DFT results

When Ba$_2$LaO$_3$ [Immm, no. 71] is calculated with r2SCAN meta-GGA, the bulk elastic modulus is 88 GPa.
When LiTi$_3$S$_6$ [P-3m1, no. 164] is calculated with r2SCAN+rVV10, the bulk elastic modulus is 50 GPa.